PET-OMAD-S (machine-learned potential) run on AlCTa2 MAX phase (#194), biaxial ε_∥ = +1.2%, (10-10) plane finished: energy relative to the unstrained cell = 4.826 meV/atom, mean in-plane stress, positive in tension = 4.399 GPa
DFT (PBEsol) run on tetragonal AsBa2F2SbZn2 (#99), -1.5% uniaxial deformation along [100] finished: energy relative to the unstrained cell = 0.915 meV/atom, uniaxial stress, positive in tension = -1.077 GPa
DFT (PBEsol) run on orthorhombic Au4Cs2KRbSe4 (#44), -2% uniaxial deformation along [100] finished: energy relative to the unstrained cell = 1.632 meV/atom, uniaxial stress, positive in tension = -0.815 GPa
DFT (r2SCAN) run on β1-AlCu3 (#225), -1% uniaxial deformation along [001] (remark: doubtful: the k-mesh, or the interpolation on it, may be too coarse) finished: energy relative to the unstrained cell = 0.183 meV/atom, uniaxial stress, positive in tension = -0.375 GPa
rigid-ion Morse (force field) run on trigonal BaO2Zn (#152), -3.6% uniaxial deformation along [0001] finished: energy relative to the unstrained cell = 4.026 meV/atom, uniaxial stress, positive in tension = -2.050 GPa
DFT (r2SCAN) run on InGa6P5As2 (R3m), -0.75% uniaxial strain along [11-20] finished: energy relative to the unstrained cell = 0.499 meV/atom, uniaxial stress, positive in tension = -0.986 GPa
GFN1-xTB (tight binding) run on InAl3As4 (P-43m), +0.8% uniaxial strain along [001] finished: energy relative to the unstrained cell = 0.157 meV/atom, uniaxial stress, positive in tension = 0.284 GPa
DFT (r2SCAN) run on hexagonal AgAuCs2Te2 (#187), +0.5% uniaxial deformation along [0001] finished: energy relative to the unstrained cell = 0.089 meV/atom, uniaxial stress, positive in tension = 0.154 GPa